Simulation summary

A surface Ru atom (bonded to 2 H and 9 Ru, and to F of the adsorbate; level with the adsorbate-free surface's top heavy atom) beside reacted ClF3 (split into ClF2 (on Ru) and F (on Ru)) on Ru(0001), with a full layer of H in fcc hollows (coverage 0.99 per nm²) was studied in PBEsol ΔSCF on r²SCAN+rVV10 geometries (remark: its lab check passed, but had no case like this; other products may be lower), where its Ru 3d5/2 core-electron binding energy (CEBE) from E$_F$ on a scale anchored to one measured line equals 280.06 eV and its Ru 3d5/2 chemical shift referenced to the substrate's own Ru 3d5/2 line equals 0.06 eV.

Within PBEsol ΔSCF on r²SCAN+rVV10 geometries, a surface Ru atom (bonded to 6 Al and 4 Ru, and to Sn of the adsorbate; level with the adsorbate-free surface's top heavy atom) beside reacted SnCl4 (split into Cl2Sn (on Ru) and 2 × Cl (on Al and Ru)) on clean RuAl(110) surface (coverage 1.00 per nm²) (remark: its lab check passed, but had no case like this; its calibration, in a metal, may not carry over; other products may be lower) is found to have a Ru 3d5/2 core-electron binding energy (CEBE) from E$_F$ on a scale anchored to one measured line of 278.82 eV.

Within r²SCAN ΔSCF on r²SCAN+rVV10 geometries, a Ru atom (in C5H5Ru; bonded to 5 C, and to 4 Mo of the surface) of the adsorbed product of the step RuCp2 → Ru(C5H5)* + C5H5* on pristine Mo(110) (coverage 0.89 per nm²) (remark: its lab check passed, but had no case like this; its calibration, in a metal, may not carry over; the product may have lower forms; less sure for a transition metal in a compound) is found to have a Ru 3d5/2 core-electron binding energy (CEBE) from E$_F$ on a scale anchored to one measured line of 279.58 eV.

Within RPBE ΔSCF on r²SCAN+rVV10 geometries, a Ru atom (in C14H17Ru; bonded to 10 C) of the adsorbed product of the step Ru(EtCp)2 → C14H17Ru* + H* (Ru(EtCp)2 dissociates at a C-H bond of an ethyl's CH3) on pristine Ir(111) (coverage 0.98 per nm²) (remark: its lab check passed, but had no case like this; its calibration, in a metal, may not carry over; the product may have lower forms; a charge-transfer final state, so the main line may lie higher; less sure for a transition metal in a compound) is found to have a Ru 3d5/2 core-electron binding energy (CEBE) from E$_F$ on a scale anchored to one measured line of 280.13 eV.